Calculated properties

Al₂CS (space group I-42d, No. 122), (112) facet by r²SCAN (remark: may be polar) -> surface energy 2.19 J m⁻²
Pb₂Te₃ (space group C2/c, No. 15) by r2SCAN+rVV10 -> mass per unit volume 7.74 g/cm^3, energy relative to the most stable decomposition products 78 meV/atom, cohesive energy (E_coh) 3.03 eV atom⁻¹